With r²SCAN shifted to the HSE06 gap, we obtain for KZn(HSO4)(SO4)·2H2O (P1, #1) a refractive index at 589 nm (at 49° from c) of 1.55, a refractive index at 589 nm (at 38° from a) of 1.57 and a refractive index at 589 nm (at 31° from b) of 1.57. Calculations on K3Bi2NpS6 (C2/m, #12) with r²SCAN+rVV10 shifted to the HSE06 gap yield a refractive index at 589 nm (perpendicular to the ab plane) of 2.46, a refractive index at 589 nm (at 38° from a) of 2.70 and a refractive index at 589 nm (at 38° from b) of 2.71. Calculations on Y2CrN4 (P2_1/m, #11) with r²SCAN shifted to the HSE06 gap yield a refractive index at 589 nm (along b) of 2.84, a refractive index at 589 nm (at 46° from a) of 2.96 and a refractive index at 589 nm (at 28° from c) of 3.02. Calculations on C18H24FeN14O6 (R-3, #148) with r²SCAN+rVV10 shifted to the HSE06 gap yield a refractive index at 589 nm (across c) of 1.75 and a refractive index at 589 nm (along c) of 1.72. With r²SCAN+U shifted to the HSE06 gap, we obtain for CoAlPaO6 (P312, #149) a refractive index at 589 nm (across c) of 2.57 and a refractive index at 589 nm (along c) of 2.53. Calculations on NaScPuCl6 (P-31c) with r²SCAN+rVV10 shifted to the HSE06 gap yield a refractive index at 589 nm (across c) of 1.70 and a refractive index at 589 nm (along c) of 1.84. Calculations on RbAu4TlP2 (I-4, #82) with r²SCAN+rVV10 shifted to the HSE06 gap yield a refractive index at 589 nm (across c) of 4.13 and a refractive index at 589 nm (along c) of 3.61. With r²SCAN shifted to the HSE06 gap, we obtain for Al3CrS6 (R3, #146) a refractive index at 589 nm (across c) of 2.79 and a refractive index at 589 nm (along c) of 2.69. With r²SCAN+rVV10 shifted to the HSE06 gap, we obtain for C34H26F2N10O4Pd (P-1, #2) a refractive index at 589 nm (at 30° from c) of 1.71, a refractive index at 589 nm (at 22° from a) of 2.01 and a refractive index at 589 nm (at 43° from b) of 4.00. With r²SCAN+rVV10 shifted to the HSE06 gap, we obtain for BaCa2SbAs (P4mm) a refractive index at 589 nm (across c) of 2.99 and a refractive index at 589 nm (along c) of 2.98. Calculations on YOI (P4/nmm) with r²SCAN shifted to the HSE06 gap + spin-orbit coupling yield a refractive index at 589 nm (across c) of 2.23 and a refractive index at 589 nm (along c) of 2.09. With r²SCAN shifted to the HSE06 gap, we obtain for AgAu2O4 (I4_1/a, #88) a refractive index at 589 nm (across c) of 5.13 and a refractive index at 589 nm (along c) of 3.90. Calculations on Mg14CoVO16 (Pmmm, #47) with r²SCAN+U shifted to the HSE06 gap yield a refractive index at 589 nm (along a) of 1.77, a refractive index at 589 nm (along b) of 1.75 and a refractive index at 589 nm (along c) of 1.93. Calculations on CaHfO3 (R-3c, #167) with r²SCAN shifted to the HSE06 gap yield a refractive index at 589 nm (across c) of 2.00 and a refractive index at 589 nm (along c) of 1.96. With r²SCAN+U+rVV10 shifted to the HSE06 gap, we obtain for KMnVBr6 (C2/c) a refractive index at 589 nm (at 13° from c) of 1.91, a refractive index at 589 nm (along b) of 1.98 and a refractive index at 589 nm (at 14° from a) of 2.00. With r²SCAN+U shifted to the HSE06 gap, we obtain for Pb2V3O9 (Cc, #9) a refractive index at 589 nm (nearly perpendicular to the ab plane) of 2.26, a refractive index at 589 nm (at 3° from a) of 2.27 and a refractive index at 589 nm (along b) of 2.31. With r²SCAN shifted to the HSE06 gap + spin-orbit coupling, we obtain for Tl3PbBr5 (P2_12_12_1, #19) a refractive index at 589 nm (along a) of 2.53, a refractive index at 589 nm (along b) of 2.55 and a refractive index at 589 nm (along c) of 2.57. With r²SCAN+U shifted to the HSE06 gap, we obtain for Ba3Sn2VO9 (C2/m, #12) a refractive index at 589 nm (at 18° from b) of 2.08, a refractive index at 589 nm (at 38° from c) of 2.08 and a refractive index at 589 nm (at 35° from a) of 2.16. With r²SCAN+rVV10 shifted to the HSE06 gap, we obtain for C26H28CoF2N4O10 (P-1, #2) a refractive index at 589 nm (at 15° from b) of 1.48, a refractive index at 589 nm (at 27° from a) of 1.78 and a refractive index at 589 nm (at 37° from c) of 1.78. With r²SCAN+U+rVV10 shifted to the HSE06 gap, we obtain for CsBaCrCl6 (P312, #149) a refractive index at 589 nm (across c) of 1.68 and a refractive index at 589 nm (along c) of 1.66. With r²SCAN shifted to the HSE06 gap, we obtain for KGaAsH (P3m1, #156) a refractive index at 589 nm (across c) of 3.29 and a refractive index at 589 nm (along c) of 2.40. Calculations on PbMg3Br8 (R-3m, #166) with r²SCAN shifted to the HSE06 gap + spin-orbit coupling yield a refractive index at 589 nm (across c) of 2.05 and a refractive index at 589 nm (along c) of 1.97. Calculations on Tl2Zr3OF12 (R-3m, #166) with r²SCAN shifted to the HSE06 gap yield a refractive index at 589 nm (across c) of 1.74 and a refractive index at 589 nm (along c) of 1.76. Calculations on K2SnS6O21 (P-3, #147) with r²SCAN shifted to the HSE06 gap yield a refractive index at 589 nm (across c) of 1.56 and a refractive index at 589 nm (along c) of 1.57.